Relaxed structures from a DFT study of these cases:
- a 2-atom Mn cluster on bare β-Si3N4(0001)
- a single Mn adatom on bare β-Si3N4(0001)
- a 3-atom Mn cluster on bare β-Si3N4(0001)
- a 4-atom Mn cluster on bare β-Si3N4(0001)
- a 5-atom Mn cluster on bare β-Si3N4(0001)
- a 6-atom Mn cluster on bare β-Si3N4(0001)

They can include metastable forms and reference structures, such as a clean host or a free molecule. Learned potentials proposed many of the starting structures, and made any amorphous part.

A slab (H18Mn4N60Si45, net moment 10 μB), relaxed in r2SCAN+rVV10 with the first 60 atoms held:
127
Lattice="13.1581 0 0 -6.5791 11.3953 0 0 0 25.8" pbc="T T F"
H 10.907 0.976 2
H 6.859 1.36 2
H 1.971 1.461 2
H 4.328 4.775 2
H 0.28 5.159 2
H 8.55 5.26 2
H -2.251 8.573 2
H 6.859 8.957 2
H 1.971 9.058 2
H 4.547 1.866 2.36
H -0.658 2.726 2.36
H 9.269 3.005 2.36
H -2.032 5.664 2.36
H 5.922 6.525 2.36
H 2.69 6.803 2.36
H 4.547 9.463 2.36
H -0.657 10.323 2.36
H -3.889 10.601 2.36
N 8.772 0 3.197
Si 10.487 0.212 3.197
Si 7.731 1.379 3.197
Si 1.52 2.207 3.197
N -0.204 2.392 3.197
N 4.609 2.426 3.197
N 8.752 2.779 3.197
N 2.193 3.798 3.197
Si 3.908 4.011 3.197
Si 1.152 5.177 3.197
Si 8.099 6.006 3.197
N -1.97 6.225 3.197
N 6.376 6.19 3.197
N 2.173 6.577 3.197
N -4.386 7.597 3.197
Si -2.672 7.809 3.197
Si 7.731 8.975 3.197
Si 1.52 9.804 3.197
N -0.204 9.989 3.197
N 4.609 10.023 3.197
N -4.406 10.375 3.197
N 4.386 0 4.649
N 10.985 1.02 4.649
N 1.97 1.372 4.649
N 6.782 1.406 4.649
Si 5.059 1.591 4.649
Si -1.152 2.42 4.649
Si 9.251 3.586 4.649
N -2.193 3.798 4.649
N 4.406 4.818 4.649
N 0.203 5.205 4.649
N 8.549 5.171 4.649
Si -1.52 5.39 4.649
Si 5.427 6.218 4.649
Si 2.672 7.384 4.649
N 4.386 7.597 4.649
N -2.173 8.617 4.649
N 1.97 8.969 4.649
N 6.782 9.003 4.649
Si 5.059 9.188 4.649
Si -1.152 10.017 4.649
Si -3.908 11.183 4.649
Si 10.497 0.188 6.077
Si 7.736 1.397 6.079
Si 1.483 2.21 6.073
N -0.242 2.366 6.115
N 4.645 2.422 6.104
N 8.728 2.822 6.113
N 2.173 3.8 6.118
Si 3.9 3.974 6.078
Si 1.152 5.199 6.116
Si 8.127 6.026 6.065
N -1.958 6.209 6.107
N 6.401 6.19 6.062
N 2.184 6.6 6.108
N -4.371 7.615 6.127
Si -2.636 7.804 6.116
Si 7.759 9.012 6.068
Si 1.484 9.798 6.112
N -0.232 9.976 6.109
N 4.648 10.003 6.12
N -4.422 10.428 6.118
N 2.197 11.389 6.131
N 6.8 1.318 7.541
N 1.998 1.449 7.543
N 4.355 4.845 7.492
Si 5.445 6.161 7.472
N 6.828 8.93 7.547
N 4.369 0.042 7.592
N 10.919 1.004 7.56
Si -1.175 2.401 7.642
Si 9.225 3.601 7.644
N 10.946 3.788 7.582
N 8.533 5.239 7.571
N 0.241 5.255 7.592
Si -1.515 5.364 7.59
Si 2.689 7.423 7.551
N 4.427 7.581 7.63
N -2.221 8.63 7.571
N 1.971 8.986 7.574
Si 5.111 9.204 7.634
Si -1.199 10.054 7.585
Si -3.917 11.241 7.638
Si 5.063 1.635 7.656
Si 7.96 1.419 8.773
Si 1.356 2.424 8.778
Si 7.891 6.216 8.793
Si -5.185 9.081 8.795
Si 3.843 11.351 8.802
N -0.235 2.414 9.03
N 4.646 2.48 9.025
N 8.739 2.801 9.036
Si 3.944 3.952 8.978
N -2.054 6.186 8.973
N 6.259 6.19 9.024
N 2.388 6.545 9.035
N -0.228 10.05 8.98
N -4.388 10.443 9.049
Si 1.145 5.265 9.124
Si -2.59 7.794 9.09
Si 1.434 9.73 9.108
N 4.638 9.969 9.052
N 2.189 3.828 9.247
N 8.73 7.616 9.284
N 2.194 11.375 9.267
Mn 4.306 6.394 9.689
Mn -0.812 6.224 10.461
Mn 1.527 7.629 10.497
Mn -0.881 9.009 10.479

A slab (H18Mn4N60Si45, net moment 18 μB), relaxed in r2SCAN+rVV10 with the first 60 atoms held:
127
Lattice="13.1581 0 0 -6.5791 11.3953 0 0 0 25.8" pbc="T T F"
H 10.907 0.976 2
H 6.859 1.36 2
H 1.971 1.461 2
H 4.328 4.775 2
H 0.28 5.159 2
H 8.55 5.26 2
H -2.251 8.573 2
H 6.859 8.957 2
H 1.971 9.058 2
H 4.547 1.866 2.36
H -0.658 2.726 2.36
H 9.269 3.005 2.36
H -2.032 5.664 2.36
H 5.922 6.525 2.36
H 2.69 6.803 2.36
H 4.547 9.463 2.36
H -0.657 10.323 2.36
H -3.889 10.601 2.36
N 8.772 0 3.197
Si 10.487 0.212 3.197
Si 7.731 1.379 3.197
Si 1.52 2.207 3.197
N -0.204 2.392 3.197
N 4.609 2.426 3.197
N 8.752 2.779 3.197
N 2.193 3.798 3.197
Si 3.908 4.011 3.197
Si 1.152 5.177 3.197
Si 8.099 6.006 3.197
N -1.97 6.225 3.197
N 6.376 6.19 3.197
N 2.173 6.577 3.197
N -4.386 7.597 3.197
Si -2.672 7.809 3.197
Si 7.731 8.975 3.197
Si 1.52 9.804 3.197
N -0.204 9.989 3.197
N 4.609 10.023 3.197
N -4.406 10.375 3.197
N 4.386 0 4.649
N 10.985 1.02 4.649
N 1.97 1.372 4.649
N 6.782 1.406 4.649
Si 5.059 1.591 4.649
Si -1.152 2.42 4.649
Si 9.251 3.586 4.649
N -2.193 3.798 4.649
N 4.406 4.818 4.649
N 0.203 5.205 4.649
N 8.549 5.171 4.649
Si -1.52 5.39 4.649
Si 5.427 6.218 4.649
Si 2.672 7.384 4.649
N 4.386 7.597 4.649
N -2.173 8.617 4.649
N 1.97 8.969 4.649
N 6.782 9.003 4.649
Si 5.059 9.188 4.649
Si -1.152 10.017 4.649
Si -3.908 11.183 4.649
Si 10.489 0.198 6.072
Si 7.734 1.398 6.109
Si 1.506 2.212 6.072
N -0.216 2.352 6.101
N 4.632 2.415 6.106
N 8.75 2.804 6.106
N 2.2 3.814 6.136
Si 3.923 3.998 6.109
Si 1.171 5.211 6.075
Si 8.08 5.999 6.109
N -1.929 6.207 6.115
N 6.354 6.176 6.106
N 2.168 6.622 6.115
N -4.376 7.583 6.136
Si -2.651 7.776 6.075
Si 7.742 8.985 6.072
Si 1.48 9.804 6.075
N -0.24 9.962 6.115
N 4.65 10.033 6.101
N -4.435 10.406 6.101
N 2.176 11.394 6.136
N 10.889 1.054 7.532
N 2.047 1.438 7.532
N 6.8 8.904 7.532
Si 4.993 1.507 7.586
N 6.773 1.503 7.57
Si -1.131 2.384 7.629
Si 9.356 3.571 7.586
N -2.124 3.8 7.567
N 4.494 4.779 7.57
N 8.471 5.114 7.57
N 0.259 5.159 7.554
Si -1.464 5.387 7.636
Si 5.388 6.317 7.586
Si 2.646 7.434 7.636
N 4.35 7.656 7.567
N -2.241 8.591 7.554
N 1.981 9.041 7.554
Si 5.08 9.224 7.629
Si -1.182 9.97 7.636
Si -3.95 11.182 7.629
N -2.226 11.335 7.567
Mn 6.579 3.798 7.884
Si 1.38 2.393 8.772
Si 1.408 5.254 8.803
Si -2.733 7.549 8.802
Si -5.197 9.004 8.772
Si 1.324 9.988 8.802
Si 3.817 11.394 8.772
N -0.205 2.357 9.023
N 4.548 2.38 8.955
N 8.822 2.749 8.954
N -1.958 6.164 9.038
N 6.366 6.266 8.954
N 2.22 6.617 9.038
N -0.262 10.01 9.038
N 4.641 10.04 9.023
N -4.437 10.395 9.023
Si 7.699 1.481 9.159
Si 4.012 3.986 9.16
Si 8.025 5.928 9.16
N 8.752 0.006 9.262
N 2.208 3.813 9.263
N 8.777 7.577 9.262
Mn 5.809 2.467 10.503
Mn 8.116 3.797 10.502
Mn 5.812 5.129 10.502

A slab (H18Mn4N60Si45), relaxed in PBEsol with the first 60 atoms held:
127
Lattice="13.1581 0 0 -6.5791 11.3953 0 0 0 25.8" pbc="T T F"
H 10.907 0.976 2
H 6.859 1.36 2
H 1.971 1.461 2
H 4.328 4.775 2
H 0.28 5.159 2
H 8.55 5.26 2
H -2.251 8.573 2
H 6.859 8.957 2
H 1.971 9.058 2
H 4.547 1.866 2.36
H -0.658 2.726 2.36
H 9.269 3.005 2.36
H -2.032 5.664 2.36
H 5.922 6.525 2.36
H 2.69 6.803 2.36
H 4.547 9.463 2.36
H -0.657 10.323 2.36
H -3.889 10.601 2.36
N 8.772 0 3.197
Si 10.487 0.212 3.197
Si 7.731 1.379 3.197
Si 1.52 2.207 3.197
N -0.204 2.392 3.197
N 4.609 2.426 3.197
N 8.752 2.779 3.197
N 2.193 3.798 3.197
Si 3.908 4.011 3.197
Si 1.152 5.177 3.197
Si 8.099 6.006 3.197
N -1.97 6.225 3.197
N 6.376 6.19 3.197
N 2.173 6.577 3.197
N -4.386 7.597 3.197
Si -2.672 7.809 3.197
Si 7.731 8.975 3.197
Si 1.52 9.804 3.197
N -0.204 9.989 3.197
N 4.609 10.023 3.197
N -4.406 10.375 3.197
N 4.386 0 4.649
N 10.985 1.02 4.649
N 1.97 1.372 4.649
N 6.782 1.406 4.649
Si 5.059 1.591 4.649
Si -1.152 2.42 4.649
Si 9.251 3.586 4.649
N -2.193 3.798 4.649
N 4.406 4.818 4.649
N 0.203 5.205 4.649
N 8.549 5.171 4.649
Si -1.52 5.39 4.649
Si 5.427 6.218 4.649
Si 2.672 7.384 4.649
N 4.386 7.597 4.649
N -2.173 8.617 4.649
N 1.97 8.969 4.649
N 6.782 9.003 4.649
Si 5.059 9.188 4.649
Si -1.152 10.017 4.649
Si -3.908 11.183 4.649
Si 10.499 0.194 6.088
Si 7.728 1.392 6.09
Si 1.484 2.207 6.082
N -0.244 2.364 6.122
N 4.644 2.424 6.109
N 8.721 2.822 6.119
N 2.171 3.799 6.13
Si 3.899 3.978 6.085
Si 1.148 5.197 6.123
Si 8.134 6.021 6.075
N -1.962 6.21 6.114
N 6.41 6.192 6.063
N 2.188 6.595 6.111
N -4.371 7.615 6.14
Si -2.64 7.808 6.116
Si 7.756 9.012 6.077
Si 1.488 9.795 6.119
N -0.232 9.976 6.118
N 4.653 10.006 6.127
N -4.422 10.43 6.127
N 2.197 11.389 6.145
N 4.356 4.86 7.491
Si 5.458 6.167 7.479
N 4.369 0.05 7.612
N 10.916 1.009 7.576
N 6.784 1.301 7.554
N 2 1.45 7.559
N 10.942 3.786 7.587
N 8.535 5.232 7.588
N 0.238 5.261 7.604
Si -1.519 5.36 7.596
Si 2.704 7.416 7.554
N 4.44 7.588 7.641
N -2.225 8.639 7.569
N 6.831 8.925 7.562
N 1.975 8.977 7.577
Si -1.197 10.063 7.599
Si 5.047 1.655 7.676
Si -1.168 2.404 7.656
Si 9.219 3.584 7.656
Si 5.112 9.217 7.651
Si -3.918 11.238 7.654
Si 7.955 1.393 8.785
Si 1.365 2.449 8.791
Si 7.897 6.22 8.814
Si -5.173 9.079 8.811
Si 3.825 11.345 8.815
N 4.632 2.507 9.047
Si 3.951 4.003 9.011
N -2.069 6.171 9.004
N 2.434 6.529 9.046
N -0.246 10.001 9.022
N -0.234 2.442 9.055
N 8.75 2.775 9.056
Si 1.141 5.286 9.145
N 6.255 6.189 9.051
Si -2.572 7.811 9.088
Si 1.445 9.675 9.136
N 4.639 9.968 9.081
N -4.368 10.442 9.081
N 2.19 3.853 9.284
N 8.754 7.618 9.321
N 2.175 11.343 9.303
Mn 4.309 6.383 9.658
Mn -0.768 6.243 10.343
Mn 1.406 7.527 10.393
Mn -0.7 8.756 10.37

A slab (H18Mn4N60Si45), relaxed in rev-vdW-DF2 with the first 60 atoms held:
127
Lattice="13.1581 0 0 -6.5791 11.3953 0 0 0 25.8" pbc="T T F"
H 10.907 0.976 2
H 6.859 1.36 2
H 1.971 1.461 2
H 4.328 4.775 2
H 0.28 5.159 2
H 8.55 5.26 2
H -2.251 8.573 2
H 6.859 8.957 2
H 1.971 9.058 2
H 4.547 1.866 2.36
H -0.658 2.726 2.36
H 9.269 3.005 2.36
H -2.032 5.664 2.36
H 5.922 6.525 2.36
H 2.69 6.803 2.36
H 4.547 9.463 2.36
H -0.657 10.323 2.36
H -3.889 10.601 2.36
N 8.772 0 3.197
Si 10.487 0.212 3.197
Si 7.731 1.379 3.197
Si 1.52 2.207 3.197
N -0.204 2.392 3.197
N 4.609 2.426 3.197
N 8.752 2.779 3.197
N 2.193 3.798 3.197
Si 3.908 4.011 3.197
Si 1.152 5.177 3.197
Si 8.099 6.006 3.197
N -1.97 6.225 3.197
N 6.376 6.19 3.197
N 2.173 6.577 3.197
N -4.386 7.597 3.197
Si -2.672 7.809 3.197
Si 7.731 8.975 3.197
Si 1.52 9.804 3.197
N -0.204 9.989 3.197
N 4.609 10.023 3.197
N -4.406 10.375 3.197
N 4.386 0 4.649
N 10.985 1.02 4.649
N 1.97 1.372 4.649
N 6.782 1.406 4.649
Si 5.059 1.591 4.649
Si -1.152 2.42 4.649
Si 9.251 3.586 4.649
N -2.193 3.798 4.649
N 4.406 4.818 4.649
N 0.203 5.205 4.649
N 8.549 5.171 4.649
Si -1.52 5.39 4.649
Si 5.427 6.218 4.649
Si 2.672 7.384 4.649
N 4.386 7.597 4.649
N -2.173 8.617 4.649
N 1.97 8.969 4.649
N 6.782 9.003 4.649
Si 5.059 9.188 4.649
Si -1.152 10.017 4.649
Si -3.908 11.183 4.649
Si 10.499 0.193 6.093
Si 7.729 1.394 6.095
Si 1.483 2.206 6.089
N -0.245 2.364 6.128
N 4.647 2.421 6.116
N 8.723 2.824 6.126
N 2.172 3.799 6.131
Si 3.901 3.977 6.09
Si 1.148 5.199 6.129
Si 8.128 6.021 6.08
N -1.959 6.209 6.12
N 6.402 6.189 6.073
N 2.188 6.598 6.117
N -4.372 7.614 6.14
Si -2.638 7.808 6.123
Si 7.755 9.012 6.083
Si 1.488 9.793 6.125
N -0.234 9.975 6.125
N 4.652 10.004 6.132
N -4.421 10.431 6.132
N 2.196 11.388 6.145
N 4.357 4.846 7.506
Si 5.45 6.162 7.495
N 4.37 0.046 7.621
N 10.915 1.006 7.586
N 6.793 1.306 7.567
N 1.996 1.45 7.57
N 10.944 3.788 7.598
N 8.533 5.236 7.596
N 0.242 5.262 7.616
Si -1.515 5.366 7.609
Si 2.697 7.417 7.569
N -2.225 8.632 7.583
N 6.831 8.93 7.571
N 1.972 8.981 7.59
Si -1.194 10.056 7.614
Si 5.056 1.649 7.685
Si -1.171 2.4 7.666
Si 9.219 3.592 7.667
N 4.434 7.587 7.65
Si 5.113 9.215 7.659
Si -3.918 11.238 7.663
Si 7.946 1.407 8.82
Si 1.363 2.428 8.825
Si 7.899 6.201 8.848
Si -5.195 9.084 8.844
Si 3.84 11.357 8.848
Si 3.955 3.991 9.029
N -2.058 6.175 9.023
N -0.246 10 9.044
N -0.24 2.434 9.073
N 4.641 2.496 9.065
N 8.749 2.79 9.075
N 6.254 6.186 9.067
N 2.418 6.54 9.069
Si -2.581 7.808 9.107
N 4.643 9.967 9.094
N -4.368 10.441 9.095
Si 1.14 5.283 9.164
Si 1.446 9.678 9.157
N 2.19 3.842 9.298
N 8.744 7.616 9.333
N 2.18 11.354 9.315
Mn 4.308 6.39 9.725
Mn -0.783 6.204 10.425
Mn -0.773 8.81 10.45
Mn 1.411 7.552 10.457

A slab (H18Mn4N60Si45, net moment 18 μB), relaxed in PBEsol with the first 60 atoms held:
127
Lattice="13.1581 0 0 -6.5791 11.3953 0 0 0 25.8" pbc="T T F"
H 10.907 0.976 2
H 6.859 1.36 2
H 1.971 1.461 2
H 4.328 4.775 2
H 0.28 5.159 2
H 8.55 5.26 2
H -2.251 8.573 2
H 6.859 8.957 2
H 1.971 9.058 2
H 4.547 1.866 2.36
H -0.658 2.726 2.36
H 9.269 3.005 2.36
H -2.032 5.664 2.36
H 5.922 6.525 2.36
H 2.69 6.803 2.36
H 4.547 9.463 2.36
H -0.657 10.323 2.36
H -3.889 10.601 2.36
N 8.772 0 3.197
Si 10.487 0.212 3.197
Si 7.731 1.379 3.197
Si 1.52 2.207 3.197
N -0.204 2.392 3.197
N 4.609 2.426 3.197
N 8.752 2.779 3.197
N 2.193 3.798 3.197
Si 3.908 4.011 3.197
Si 1.152 5.177 3.197
Si 8.099 6.006 3.197
N -1.97 6.225 3.197
N 6.376 6.19 3.197
N 2.173 6.577 3.197
N -4.386 7.597 3.197
Si -2.672 7.809 3.197
Si 7.731 8.975 3.197
Si 1.52 9.804 3.197
N -0.204 9.989 3.197
N 4.609 10.023 3.197
N -4.406 10.375 3.197
N 4.386 0 4.649
N 10.985 1.02 4.649
N 1.97 1.372 4.649
N 6.782 1.406 4.649
Si 5.059 1.591 4.649
Si -1.152 2.42 4.649
Si 9.251 3.586 4.649
N -2.193 3.798 4.649
N 4.406 4.818 4.649
N 0.203 5.205 4.649
N 8.549 5.171 4.649
Si -1.52 5.39 4.649
Si 5.427 6.218 4.649
Si 2.672 7.384 4.649
N 4.386 7.597 4.649
N -2.173 8.617 4.649
N 1.97 8.969 4.649
N 6.782 9.003 4.649
Si 5.059 9.188 4.649
Si -1.152 10.017 4.649
Si -3.908 11.183 4.649
Si 10.488 0.205 6.082
Si 7.728 1.4 6.117
Si 1.513 2.21 6.082
N -0.212 2.352 6.106
N 4.626 2.414 6.11
N 8.754 2.8 6.11
Si 3.927 4.003 6.117
Si 1.167 5.21 6.085
Si 8.082 5.993 6.117
N -1.929 6.207 6.123
N 6.356 6.182 6.11
N 2.168 6.622 6.122
Si -2.65 7.78 6.085
Si 7.736 8.98 6.082
Si 1.483 9.801 6.084
N -0.24 9.962 6.122
N 4.648 10.036 6.106
N -4.437 10.403 6.106
N 8.753 -0.001 6.154
N 2.202 3.816 6.154
N -4.376 7.581 6.154
N 10.889 1.07 7.542
N 2.062 1.431 7.542
N 6.787 8.895 7.542
Si 4.983 1.514 7.595
N 6.766 1.521 7.583
Si -1.116 2.393 7.64
Si 9.355 3.559 7.595
N -2.123 3.802 7.575
N 4.513 4.775 7.583
N 8.457 5.099 7.583
N 0.257 5.157 7.568
Si -1.47 5.393 7.649
Si 5.398 6.322 7.595
Si 2.644 7.427 7.649
N 4.348 7.656 7.576
N -2.241 8.594 7.568
N 1.984 9.039 7.567
Si 5.065 9.232 7.64
Si -1.174 9.972 7.649
Si -3.949 11.166 7.64
N -2.225 11.333 7.576
Mn 6.579 3.799 7.913
Si 10.38 0.012 8.782
Si 1.399 2.4 8.782
Si 1.417 5.248 8.816
Si -2.743 7.545 8.816
Si 7.958 8.984 8.782
Si 1.326 9.998 8.816
N -0.193 2.372 9.043
N 4.547 2.377 8.982
N 8.825 2.75 8.982
N 6.364 6.269 8.982
N 4.622 10.043 9.043
N -4.429 10.377 9.043
N -1.969 6.152 9.067
N 2.235 6.615 9.067
N -0.267 10.023 9.067
Si 7.672 1.493 9.184
Si 4.037 4.005 9.184
Si 8.029 5.898 9.184
N 8.739 0.023 9.302
N 2.23 3.816 9.302
N 8.769 7.557 9.302
Mn 5.794 2.509 10.487
Mn 8.089 3.764 10.487
Mn 5.855 5.123 10.488

A slab (H18Mn4N60Si45, net moment 18 μB), relaxed in rev-vdW-DF2 with the first 60 atoms held:
127
Lattice="13.1581 0 0 -6.5791 11.3953 0 0 0 25.8" pbc="T T F"
H 10.907 0.976 2
H 6.859 1.36 2
H 1.971 1.461 2
H 4.328 4.775 2
H 0.28 5.159 2
H 8.55 5.26 2
H -2.251 8.573 2
H 6.859 8.957 2
H 1.971 9.058 2
H 4.547 1.866 2.36
H -0.658 2.726 2.36
H 9.269 3.005 2.36
H -2.032 5.664 2.36
H 5.922 6.525 2.36
H 2.69 6.803 2.36
H 4.547 9.463 2.36
H -0.657 10.323 2.36
H -3.889 10.601 2.36
N 8.772 0 3.197
Si 10.487 0.212 3.197
Si 7.731 1.379 3.197
Si 1.52 2.207 3.197
N -0.204 2.392 3.197
N 4.609 2.426 3.197
N 8.752 2.779 3.197
N 2.193 3.798 3.197
Si 3.908 4.011 3.197
Si 1.152 5.177 3.197
Si 8.099 6.006 3.197
N -1.97 6.225 3.197
N 6.376 6.19 3.197
N 2.173 6.577 3.197
N -4.386 7.597 3.197
Si -2.672 7.809 3.197
Si 7.731 8.975 3.197
Si 1.52 9.804 3.197
N -0.204 9.989 3.197
N 4.609 10.023 3.197
N -4.406 10.375 3.197
N 4.386 0 4.649
N 10.985 1.02 4.649
N 1.97 1.372 4.649
N 6.782 1.406 4.649
Si 5.059 1.591 4.649
Si -1.152 2.42 4.649
Si 9.251 3.586 4.649
N -2.193 3.798 4.649
N 4.406 4.818 4.649
N 0.203 5.205 4.649
N 8.549 5.171 4.649
Si -1.52 5.39 4.649
Si 5.427 6.218 4.649
Si 2.672 7.384 4.649
N 4.386 7.597 4.649
N -2.173 8.617 4.649
N 1.97 8.969 4.649
N 6.782 9.003 4.649
Si 5.059 9.188 4.649
Si -1.152 10.017 4.649
Si -3.908 11.183 4.649
Si 10.489 0.203 6.087
Si 7.728 1.398 6.123
Si 1.51 2.209 6.087
N -0.216 2.35 6.113
N 4.629 2.414 6.117
N 8.753 2.802 6.117
Si 3.926 4.004 6.123
Si 1.166 5.211 6.09
Si 8.083 5.994 6.123
N -1.928 6.206 6.128
N 6.354 6.179 6.117
N 2.169 6.623 6.128
Si -2.649 7.78 6.09
Si 7.737 8.983 6.087
Si 1.483 9.8 6.09
N -0.241 9.962 6.128
N 4.651 10.034 6.113
N -4.436 10.407 6.113
N 2.201 3.815 6.152
N -4.376 7.582 6.152
N 2.175 11.394 6.152
N 10.886 1.061 7.555
N 2.054 1.437 7.555
Si 4.987 1.514 7.608
N 6.77 1.51 7.594
Si 9.353 3.562 7.608
N -2.124 3.8 7.586
N 4.501 4.777 7.594
N 8.465 5.109 7.594
N 0.259 5.161 7.577
Si 5.397 6.319 7.608
N 4.35 7.656 7.586
N -2.24 8.591 7.577
N 6.796 8.898 7.555
N 1.98 9.04 7.577
N -2.226 11.334 7.586
Si -1.123 2.385 7.651
Si -1.467 5.392 7.659
Si 2.643 7.429 7.659
Si 5.075 9.231 7.651
Si -1.176 9.97 7.659
Si -3.953 11.175 7.651
Mn 6.579 3.799 7.903
Si 10.399 0.012 8.817
Si 1.389 2.383 8.817
Si 1.397 5.255 8.849
Si -2.727 7.558 8.849
Si 7.948 9.001 8.817
Si 1.329 9.978 8.849
N 4.552 2.38 8.998
N 8.82 2.753 8.998
N 6.364 6.262 8.998
N -0.207 2.362 9.064
N -1.964 6.154 9.081
N 2.231 6.618 9.081
N -0.268 10.019 9.081
N 4.637 10.035 9.064
N -4.43 10.393 9.064
Si 7.678 1.484 9.205
Si 4.025 4.004 9.205
Si 8.034 5.908 9.204
N 8.748 0.011 9.313
N 2.215 3.814 9.314
N 8.775 7.571 9.313
Mn 5.804 2.482 10.532
Mn 8.107 3.786 10.532
Mn 5.827 5.128 10.532

A slab (H18Mn5N60Si45, net moment 5 μB), relaxed in r2SCAN+rVV10 with the first 60 atoms held:
128
Lattice="13.1581 0 0 -6.5791 11.3953 0 0 0 25.8" pbc="T T F"
H 10.907 0.976 2
H 6.859 1.36 2
H 1.971 1.461 2
H 4.328 4.775 2
H 0.28 5.159 2
H 8.55 5.26 2
H -2.251 8.573 2
H 6.859 8.957 2
H 1.971 9.058 2
H 4.547 1.866 2.36
H -0.658 2.726 2.36
H 9.269 3.005 2.36
H -2.032 5.664 2.36
H 5.922 6.525 2.36
H 2.69 6.803 2.36
H 4.547 9.463 2.36
H -0.657 10.323 2.36
H -3.889 10.601 2.36
N 8.772 0 3.197
Si 10.487 0.212 3.197
Si 7.731 1.379 3.197
Si 1.52 2.207 3.197
N -0.204 2.392 3.197
N 4.609 2.426 3.197
N 8.752 2.779 3.197
N 2.193 3.798 3.197
Si 3.908 4.011 3.197
Si 1.152 5.177 3.197
Si 8.099 6.006 3.197
N -1.97 6.225 3.197
N 6.376 6.19 3.197
N 2.173 6.577 3.197
N -4.386 7.597 3.197
Si -2.672 7.809 3.197
Si 7.731 8.975 3.197
Si 1.52 9.804 3.197
N -0.204 9.989 3.197
N 4.609 10.023 3.197
N -4.406 10.375 3.197
N 4.386 0 4.649
N 10.985 1.02 4.649
N 1.97 1.372 4.649
N 6.782 1.406 4.649
Si 5.059 1.591 4.649
Si -1.152 2.42 4.649
Si 9.251 3.586 4.649
N -2.193 3.798 4.649
N 4.406 4.818 4.649
N 0.203 5.205 4.649
N 8.549 5.171 4.649
Si -1.52 5.39 4.649
Si 5.427 6.218 4.649
Si 2.672 7.384 4.649
N 4.386 7.597 4.649
N -2.173 8.617 4.649
N 1.97 8.969 4.649
N 6.782 9.003 4.649
Si 5.059 9.188 4.649
Si -1.152 10.017 4.649
Si -3.908 11.183 4.649
Si 7.749 8.969 6.049
Si 10.48 0.19 6.101
Si 7.736 1.369 6.091
Si 1.508 2.226 6.088
N -0.22 2.369 6.102
N 4.63 2.417 6.114
N 8.739 2.789 6.09
N 2.188 3.803 6.106
Si 3.898 4 6.053
Si 1.166 5.22 6.121
Si 8.073 5.993 6.107
N -1.943 6.224 6.11
N 6.352 6.16 6.116
N 2.179 6.621 6.114
N -4.374 7.59 6.11
Si -2.665 7.791 6.065
Si 1.499 9.781 6.087
N -0.243 9.946 6.128
N 4.656 10.019 6.118
N -4.421 10.402 6.12
N 2.177 11.374 6.108
N 10.86 1.07 7.522
N 6.8 1.335 7.547
N 2.014 1.445 7.549
Si -1.191 2.382 7.542
Si 9.241 3.604 7.535
N 4.268 4.9 7.477
N 8.631 5.22 7.532
N 6.801 8.806 7.494
N 2.078 9.01 7.542
Si 5.078 1.601 7.623
N 0.222 5.145 7.55
Si -1.46 5.374 7.567
Si 5.433 6.197 7.64
N -2.284 8.633 7.566
Si 5.086 9.206 7.633
Si -3.934 11.229 7.613
N 4.361 0.008 7.695
N 10.965 3.793 7.663
Si 2.687 7.342 7.681
N 4.425 7.614 7.705
Si -1.155 10.007 7.661
Si 3.723 3.909 8.728
Si 7.931 8.949 8.716
Si -2.776 7.569 8.777
Si 1.388 9.935 8.779
Si 7.747 1.344 9.035
N -0.244 2.193 8.984
Si 1.469 2.208 9.04
N 4.795 2.662 8.96
N 8.603 2.843 8.964
N 6.383 5.754 8.989
N -1.955 6.189 9.029
N 2.18 6.55 9.032
N -0.204 9.938 9.032
N 4.997 10.26 8.974
N -4.688 10.471 8.981
Si 10.574 0.256 9.105
Si 8.078 5.827 9.146
Si 1.073 5.32 9.161
N 2.231 11.345 9.233
Mn 0.086 0.097 9.326
Mn 6.6 3.635 9.284
N 2.143 3.787 9.255
N 8.75 7.58 9.266
Mn 9.475 4.081 10.411
Mn 11.46 2.201 10.49
Mn -1.072 5.053 10.5
